hydrogen-terminated silicon (111) with one Si-H bond per top-layer atom, etch step (*Si)3Si• + NF3(g) → (*Si)3SiF + NF2(g) (the dangling bond taking F from NF3), 1.15 nm² cell by HSE06-D3(BJ)//r2SCAN+rVV10 (remark: this method missed its lab check on barriers; semilocal DFT tends to lower or remove radicals' barriers) → E(TS) − E(adsorbed reactants) 0.29 eV, saddle-point energy relative to the separated-reactant asymptote 0.17 eV, reverse barrier from the adsorbed products 3.46 eV, overall activation energy (maximum energy rise from any state to any later state, desorption included) 0.29 eV
β-phase Si3N4(0001) with surface group densities of 6.0 nm⁻² (NH2) and 6.0 nm⁻² (NH), reaction N-H* + AlEt3 → N-AlEt2* + C2H6 (first ligand exchange), 1.50 nm² cell by ωB97M-V//r2SCAN+rVV10 with a CCSD(T) cluster correction (remark: r2SCAN+rVV10 missed its lab check on barriers) → surface reaction barrier from the adsorbed reactant, E_act 1.36 eV, ΔETS with reactants at infinite separation as reference -0.32 eV, reverse barrier from the adsorbed products 1.44 eV